Formula  Space group  Theory  Result
ScTiRh4Al2  P4/mmm  r²SCAN  electric field gradient V_zz at Sc 0.12 ×10²¹ V/m²; Sc-site field-gradient asymmetry parameter 0.00; unsigned quadrupole coupling constant (QCC) of Sc 0.632 MHz; highest ν_NQR(Sc) 0.136 MHz; electric field gradient V_zz at Ti 0.01 ×10²¹ V/m²
cubic ZnRhRuGe  F4̄3m  r²SCAN  volume-normalised absorption cross-section of a small spherical particle in water over 400–700 nm 16 μm²/μm³; volume-normalised absorption cross-section of a small spherical particle in water over 700–1350 nm 9.2 μm²/μm³
monoclinic Pa₂ScRb₃Te₆  C2/m  r2SCAN+rVV10  net magnetic moment μ 0.00 μ_B/atom
Li4PtCdPb2  P-4m2  r²SCAN  DOS at E_F with SOC 0.28 per eV per atom